First-principles data

| formula | symmetry | method | result |
|---|---|---|---|
| C₇H₃NF₂ | P1̄ | r2SCAN with spin–orbit coupling | spin-orbit-induced spin splitting in the valence band 0.00 meV; linear-in-k valence-band spin-splitting parameter 0.00 eV Å; spin-orbit-induced spin splitting in the conduction band 0.00 meV; k-linear conduction-band spin-splitting coefficient 0.00 eV Å |
| C₁₄H₁₄CdCl₂N₂O₄ | P1̄ | r2SCAN with spin–orbit coupling | spin-orbit-induced spin splitting in the valence band 0.00 meV; linear-in-k valence-band spin-splitting parameter 0.00 eV Å; spin-orbit-induced spin splitting in the conduction band 0.00 meV; k-linear conduction-band spin-splitting coefficient 0.00 eV Å |
| BaMgSnS₄ | Fdd2 | r2SCAN with spin–orbit coupling | spin-orbit-induced spin splitting in the valence band 0.00 meV; spin-orbit-induced spin splitting in the conduction band 0.00 meV |
| Ba₃SrY₂Sb₂O₁₂ | R3 | r2SCAN with spin–orbit coupling | spin-orbit-induced spin splitting in the valence band 0.00 meV; spin-orbit-induced spin splitting in the conduction band 0.00 meV |
| KNaPbS₂ | C2/m | r2SCAN with spin–orbit coupling | spin-orbit-induced spin splitting in the valence band 0.00 meV; linear-in-k valence-band spin-splitting parameter 0.00 eV Å; spin-orbit-induced spin splitting in the conduction band 0.00 meV; k-linear conduction-band spin-splitting coefficient 0.00 eV Å |
| SbPS4 | P21/m | r2SCAN with spin–orbit coupling | spin-orbit-induced spin splitting in the valence band 0.00 meV; linear-in-k valence-band spin-splitting parameter 0.00 eV Å; spin-orbit-induced spin splitting in the conduction band 0.00 meV; k-linear conduction-band spin-splitting coefficient 0.00 eV Å |
| NASICON-type CuTi₂(PO₄)₃ | - | r2SCAN with spin–orbit coupling | spin-orbit-induced spin splitting in the valence band 0.00 meV; linear-in-k valence-band spin-splitting parameter 0.00 eV Å; spin-orbit-induced spin splitting in the conduction band 0.00 meV; k-linear conduction-band spin-splitting coefficient 0.00 eV Å |
| Ag4HgSi2S7 | Cc | r2SCAN with spin–orbit coupling | spin-orbit-induced spin splitting in the valence band 4 meV; spin-orbit-induced spin splitting in the conduction band 0.00 meV |
| BaVO3Cl | Pnma | r2SCAN with spin–orbit coupling | spin-orbit-induced spin splitting in the valence band 0.00 meV; linear-in-k valence-band spin-splitting parameter 0.00 eV Å; spin-orbit-induced spin splitting in the conduction band 0.00 meV; k-linear conduction-band spin-splitting coefficient 0.00 eV Å |
| C₆H₂₁Cl₃N₂ | P2₁ | r2SCAN with spin–orbit coupling | spin-orbit-induced spin splitting in the valence band 13 meV; linear-in-k valence-band spin-splitting parameter 0.06 eV Å; spin-orbit-induced spin splitting in the conduction band 0.00 meV |
| K₃Br₂Cl | P3̄m1 | r2SCAN with spin–orbit coupling | spin-orbit-induced spin splitting in the valence band 0.00 meV; linear-in-k valence-band spin-splitting parameter 0.00 eV Å; spin-orbit-induced spin splitting in the conduction band 0.00 meV; k-linear conduction-band spin-splitting coefficient 0.00 eV Å |
| CuVO₄ | Imma | r2SCAN with spin–orbit coupling | spin-orbit-induced spin splitting in the valence band 0.00 meV; linear-in-k valence-band spin-splitting parameter 0.00 eV Å; spin-orbit-induced spin splitting in the conduction band 0.00 meV; k-linear conduction-band spin-splitting coefficient 0.00 eV Å |
| GeSi | P3̄m1 | r2SCAN with spin–orbit coupling | spin-orbit-induced spin splitting in the valence band 0.00 meV; linear-in-k valence-band spin-splitting parameter 0.00 eV Å; spin-orbit-induced spin splitting in the conduction band 0.00 meV; k-linear conduction-band spin-splitting coefficient 0.00 eV Å |
| Ir₂Se₃ | R3̄c | r2SCAN with spin–orbit coupling | spin-orbit-induced spin splitting in the valence band 0.00 meV; linear-in-k valence-band spin-splitting parameter 0.00 eV Å; spin-orbit-induced spin splitting in the conduction band 0.00 meV; k-linear conduction-band spin-splitting coefficient 0.00 eV Å |
| C₁₆H₁₆N₂O₁₀Zn | P1 | r2SCAN with spin–orbit coupling | spin-orbit-induced spin splitting in the valence band 0.00 meV; spin-orbit-induced spin splitting in the conduction band 0.00 meV |
| LaGaGe₂O₇ | P2₁/c | r2SCAN with spin–orbit coupling | spin-orbit-induced spin splitting in the valence band 0.00 meV; linear-in-k valence-band spin-splitting parameter 0.00 eV Å; spin-orbit-induced spin splitting in the conduction band 0.00 meV; k-linear conduction-band spin-splitting coefficient 0.00 eV Å |